According to r²SCAN+rVV10, the reaction Si3H8(g) → SiH(SiH3)2* + H* (dissociative adsorption; SiH(SiH3)2 goes to the Ge rest atom and H to the Ge adatom) at an adatom and the nearest rest atom (bare Ge and bare Ge) on clean Ge(111)-2×2 with adatoms (1.66 nm² cell) has a Si-Ge distance at the transition state (a bond that the reaction forms) of 2.63 Å, a H-Ge distance at the transition state (a bond that the reaction forms) of 1.90 Å, a Si-H distance at the transition state (a bond that the reaction breaks) of 1.65 Å and a lower bound on the transition state's imaginary frequency of 93 cm-1.